Computed values

SnSi3O8 in P3m1 by LDA -> directionally averaged hole effective mass (harmonic mean) 1.858 m₀